formula  case  functional  remark  result
nitrided SiO2 layer on (001)-oriented Si  Si atom (bonded to 1 O at 1.69 Å, 1 N at 1.75 Å and 2 Si at 2.33 to 2.36 Å; bonded to the added O; 1.2 Å into the Si from the interface) at a regular Si-Si bond with added H and OH (charge 0; 1.0 Å into the Si from the interface) in a stack  HSE06 ΔSCF  atoms' shifts narrowly missed their lab check; one small model of the interface; the frozen core made Si's shifts 12% too large in test molecules  BE(Si 2p) − mean BE(Si 2p inside defect-free Si) 1.51 eV
(100)-oriented orthorhombic Hf0.5Zr0.5O2 on amorphous SiO2  Si atom (bonded to 4 O at 1.56 to 1.87 Å; 1.6 Å from the defect's centre; 4.6 Å into the amorphous SiO2 from the interface) at an O vacancy (charge +2; 5.7 Å into the amorphous SiO2 from the interface) in a stack  r2SCAN ΔSCF on HSE06 geometries  atoms' shifts narrowly missed their lab check; one small model of the interface; the alloy is an ordered stand-in; includes a wider rearrangement of the stack; the frozen core made Si's shifts 12% too large in test molecules  Si 2p BE shift (reference: mean peak position inside the amorphous SiO2, defect absent) 1.66 eV